Simulation summary

orthorhombic LiInO₂ (lithium indate) in Pna2₁, no. 33
functional: HSE06 hybrid DFT
calculated least direct gap: 3.20 eV

rhombohedral PbSnO₃ (lead metastannate) in R3̄, no. 148
functional: r²SCAN+rVV10
energy of formation: -1.66 eV per atom

trigonal Ag₂CoO₂ in P3̄m1, no. 164
functional: r2SCAN meta-GGA
largest atomic moment: 0.12 μB
magnetisation: 0.03 T
size of the spin polarisation at Fermi level: 65 %
lead of parallel spins over the best other order: 4 meV per magnetic atom

tetragonal ZnMo₂S₇ in P4̄2₁m, no. 113, (101)-oriented surface
functional: r²SCAN+rVV10
remark: perhaps lowered by a distortion
surface energy: 0.17 J/m²

SiF3NH2···NH2(SiH3)
functional: B3LYP-D3(BJ)
stretch of the donor's bond: 0.933 pm

AlP on SiGe3 at −0.5% strain, cation first, with Sb–Zn pairs
functional: our DFT code (PBE)
remark: positive if it keeps its carrier in the second material
valence band offset: 0.887 eV
conduction band offset: 0.287 eV

aluminum-doped 4H-SiC with a doping concentration of 10^17.2 cm⁻³, annealed at 1200 °C after growth at 1300 °C, an anion share of 1 and a hydrogen pressure of 10^−1 bar
functional: VASP (PBEsol with hybrid band edges)
remark: hydrogen from H2 or its compound with the anion, whichever gives it the lower chemical potential; an upper limit
log10 of the compensating charge per cm³: 12

CoSi2 on Si, type A, 2/3 B in plane 2, doped to 3 × 10²⁰ cm⁻³
functional: VASP (PBE)
Fermi level's depth in the slab's own bands: 0.00 eV
log10 of the n-type contact resistivity: -8.78 Ω cm²
log10 of the p-type contact resistivity: -9.12 Ω cm²

hexagonal Al₃BC₃ in P6₃/mmc, no. 194
functional: HSE06 hybrid DFT
calculated band gap: 2.63 eV

monoclinic Cs₃Sc₂I₂Cl₇ in C2/c, no. 15
functional: r²SCAN+rVV10
energy of formation: -2.31 eV per atom

orthorhombic BaSbF₅ in Pbcm, no. 57
functional: HSE06 hybrid DFT
calculated band gap: 6.12 eV

monoclinic Pb₂(SO₃)(SO₄) in Pm, no. 6
functional: r2SCAN meta-GGA
hole self-trapping energy: 1.49 eV
depth of the self-trapped hole's level: 3.04 eV